amorphous SiO2 film surface with an areal OH density of 4.1/nm², (1-ethyl-1,4-cyclohexadiene)(ethylbenzene)ruthenium adsorbed on a full inhibitor layer of (dimethylamino)trimethylsilane (bound by SiMe3(NMe2) + H* → SiC3H9* + C2H7N; 2.8 per nm²), less one molecule per cell,, supercell area of 1.45 nm² by rev-vdW-DF2//r²SCAN+rVV10 (remark: not checked against measurements; one patch of a glass that a learned potential made; the slab has a lower form) -> molecular adsorption energy (negative if bound) -0.78 eV